Formula, Space group, Case, Functional, Remark, Result
Cd4Al6O12Te, I-43m, holes, r2SCAN + SOC, "The holes are so heavy that they may hop rather than move in bands, which the calculation assumes", "S (600 K, doping 1e+18 cm⁻³) 806 μV/K; S (600 K, doping 1e+19 cm⁻³) 607 μV/K; S (600 K, doping 1e+20 cm⁻³) 408 μV/K; S (600 K, doping 1e+21 cm⁻³) 204 μV/K"
In7GeIrO8, F-43m, electrons, HSE06 + SOC, -, "S (600 K, doping 1e+18 cm⁻³) -353 μV/K; S (600 K, doping 1e+19 cm⁻³) -170 μV/K; S (600 K, doping 1e+20 cm⁻³) -54 μV/K"
tantalum palladium sulfide (Ta2PdS6), C2/m, conduction-band electrons, HSE06 + SOC, -, "S (600 K, doping 1e+18 cm⁻³) 17 μV/K; S (600 K, doping 1e+19 cm⁻³) -225 μV/K; S (600 K, doping 1e+20 cm⁻³) -261 μV/K; S (600 K, doping 1e+21 cm⁻³) -73 μV/K"
bismuth tungsten oxide (Bi6WO12), R-3, conduction-band electrons, HSE06 + SOC, -, "S (600 K, doping 1e+18 cm⁻³) -600 μV/K; S (600 K, doping 1e+19 cm⁻³) -404 μV/K; S (600 K, doping 1e+20 cm⁻³) -223 μV/K; S (600 K, doping 1e+21 cm⁻³) -103 μV/K"
zirconium tin oxide (ZrSn2O6), P-31m, conduction-band electrons, HSE06 + SOC, -, "S (600 K, doping 1e+18 cm⁻³) -469 μV/K; S (600 K, doping 1e+19 cm⁻³) -276 μV/K; S (600 K, doping 1e+20 cm⁻³) -123 μV/K; S (600 K, doping 1e+21 cm⁻³) -110 μV/K"
β-zirconium nitride iodide, -, p-type transport, HSE06 + SOC, -, "S (600 K, doping 1e+18 cm⁻³) 526 μV/K; S (600 K, doping 1e+19 cm⁻³) 329 μV/K; S (600 K, doping 1e+20 cm⁻³) 150 μV/K; S (600 K, doping 1e+21 cm⁻³) 43 μV/K"
potassium lead beryllium fluoride (K2PbBe2F8), R-3m, p-type transport, r2SCAN + SOC, "The holes are so heavy that they may hop rather than move in bands, which the calculation assumes", "S (600 K, doping 1e+18 cm⁻³) 818 μV/K; S (600 K, doping 1e+19 cm⁻³) 620 μV/K; S (600 K, doping 1e+20 cm⁻³) 421 μV/K; S (600 K, doping 1e+21 cm⁻³) 219 μV/K"
CaNiO3, P63mc, electrons, r2SCAN+U + SOC, -, "S (600 K, doping 1e+18 cm⁻³) -836 μV/K; S (600 K, doping 1e+19 cm⁻³) -638 μV/K; S (600 K, doping 1e+20 cm⁻³) -440 μV/K; S (600 K, doping 1e+21 cm⁻³) -244 μV/K"